Calculated properties

| Crystal | Theory | Remark | Migration barrier of the pair of substitutional Si and a vacancy on W sites (along [1-10]) [eV] | Migration barrier of the pair of substitutional Si and a vacancy on W sites (along [33-1]) [eV] | Migration barrier of the Si interstitial or interstitialcy (along [1-10]) [eV] |
|---|---|---|---|---|---|
| Si diffusion along the Σ19 (116)[1-10] symmetric tilt grain boundary in bcc W | DFT (PBEsol) | the same calculation in r2SCAN missed its lab check | 1.49 | 3.65 | 1.23 |